DFT results

Task: estimate the r2SCAN meta-GGA result for ZrSnS$_3$Te (P1, triclinic) (1 + 1 superlattice).
Answer: average distance from Zr to its 4 nearest neighbors 2.510 angstrom